DFT results

Compound; Symmetry; Case; Method; Density of states N(E) averaged over approximately EF ± 0.4 eV [states/eV per atom]
SnZn₂La₅; I4/mcm; Cu_Zn, 1 in 8; r2SCAN+D3(BJ); 1.077